1. SiO2 film on the Si(110) substrate, Si atom (bonded to 3 Si at 2.35 to 2.41 Å; 2.1 Å from the defect's centre; 8.7 Å into the Si from the interface) at a Si vacancy (charge -1; spin moment 1 μB; 8.6 Å into the Si from the interface) in a stack: r2SCAN ΔSCF on HSE06 geometries (remark: atoms' shifts narrowly missed their lab check; one small model of the interface; the mean of any spin-split line; the frozen core made Si's shifts 12% too large in test molecules) core-level Si 2p binding-energy shift (relative to the mean line inside the Si without the defect) -0.99 eV